Simulation summary

SrCaBi3 (C2/c) / r²SCAN / bulk modulus B0 39 GPa
CaAg2SiTe4 (I-42m) / PET-OMat-S+D3(BJ) (machine-learned potential) (remark: doubtful: it relaxed to a cell whose proportions differ from the given one's by over 8%) / bulk modulus B0 37 GPa
Ti2MoRu (Fm-3m) / WC / bulk modulus B0 209 GPa
Ni5Ge (C2/m) / MACE-MPA-0 (machine-learned potential) / bulk modulus B0 193 GPa